| Formula | Space group | Case | Functional | Remark | Result |
|---|---|---|---|---|---|
| MoTa | - | film, in (001) orientation,, ~11 Å slab cut parallel to {110} of the cubic parent structure, with Ti occupying the outermost Ta sites | r2SCAN | - | work function 4.56 eV |
| hexagonal In3Mg3Pt2Rh | P-62m | (10-10) surface, thickness t = 6.7 Å | HSE12 | - | work function 4.15 eV |
| YScTe3 | P21/m | (010) surface, 6.3 Å film | optPBE-vdW | doubtful: it includes the strain energy of another functional's geometry | surface energy 0.70 J/m² |
| HfTiO | P2/m | - | vdW-DF-cx | - | density of states within about 0.4 eV of the Fermi level 0.360 states/eV per atom |
| tetragonal GaNi2SbZr2 | I-42d | (110) surface, thickness t = 10.5 Å | TASK | - | electron affinity 3.41 eV |
| orthorhombic O7Sc3V | C2221 | Mo replacing vanadium, 1 out of 4 | LDA | - | net spin moment of the cell 1 μB; largest spin moment on one atom 0.446 μB |
| STa2 | - | nanosheet | HSE12s | - | calculated gap between filled and empty levels 0.000 eV |
| cubic O6PbRa2Te | Fm-3m | (110) surface, thickness t = 12.3 Å | r²SCAN+rVV10 | - | surface energy 0.83 J/m² |